rhombohedral tantalum niobium tungsten sulfide TaNb2WS8 in #160, chlorine substituting for sulfur (site 5 of 8), sublattice concentration 1/24; r²SCAN+D3(BJ); energy of substitution -0.6 eV
cobalt chloride CoCl3, sheet; r²SCAN; calculated maximum gap around the Fermi energy 1.823 eV; calculated HOMO-LUMO gap 1.823 eV
triclinic SnGe11Si4 in #1, neutral germanium vacancy (site 7 of 11), periodic cell with 32 atoms; r²SCAN; mean outward relaxation of the nearest neighbours around the defect -0.077 Å; maximum host-atom displacement 0.370 Å
W2SnS4Se2, sheet; PBE0@PBE (remark: doubtful); electron affinity χ 4.4 eV
tetragonal titanium indium carbide Ti4In2C in #141, zirconium substituting for titanium (13-fold site), sublattice concentration 1/16; r²SCAN; lattice parameter a 4.211 Å; length of lattice vector c 26.10 Å; mean nearest-neighbor distance dNN of the dopant site 2.281 Å; ΔV_atom/V_atom 1.445 %
hexagonal calcium molybdenum telluride CaMo6Te6 in #174, neutral calcium antisite on the molybdenum site (site 1 of 2), 26-atom supercell, elemental reference states; LDA (remark: doubtful: it includes the strain energy of another functional's geometry); E_form -0.2 eV
HfTi3Zn8 in P3m1; PBEsol+DMFT; highest long-lived on-site d-electron moment in the paramagnetic (PM) phase 0.940 Bohr magnetons; maximum instantaneous local moment of a d shell 1.908 Bohr magnetons
tetragonal intermetallic Mg2HfIn in #123, gallium substituting for indium, sublattice concentration 1/8; PBEsol; density of electronic states g(E) within roughly 0.4 eV on either side of the Fermi level 0.446 states/eV per atom
CaAuIn in Pnma, (100) surface, 14.6 Å film; PET-OMAD-S (machine-learned potential); surface energy 0.8 J/m²
orthorhombic intermetallic Y2ScAu (010) surface in #44, 7.6 Å slab; PET-OMAD-S (machine-learned potential); surface energy 0.9 J/m²
trigonal hafnium zirconium phosphide HfZr3P4 in #156, neutral phosphorus vacancy (site 2 of 4), 32-atom supercell, elemental reference states; r²SCAN-L (remark: doubtful: it includes the strain energy of another functional's geometry); E_form 3.9 eV
hexagonal cobalt silicide Co3Si in #194, magnesium substituting for cobalt, sublattice concentration 1/18; PBEsol; density of electronic states g(E) within roughly 0.4 eV on either side of the Fermi level 1.323 states/eV per atom
monoclinic intermetallic La6AuAg in #12, platinum substituting for silver, sublattice concentration 1/4; SevenNet-0 (machine-learned potential) (remark: doubtful: it relaxed to a cell whose proportions differ from the given one's by over 8%); energy of substitution -1.9 eV
Cs3GeF7 in P4/mbm, neutral Cs vacancy (10-fold site), 44-atom cell, from the pure elements; r²SCAN; E_form 6.3 eV
monoclinic TlHClBr in #8; PBEsol; incompressibility 11 GPa
tetragonal yttrium germanide Y3Ge2 (101) surface in #127, 5.5 Å slab; r²SCAN; density of electronic states g(E) within roughly 0.2 eV on either side of the Fermi level 0.925 states/eV per atom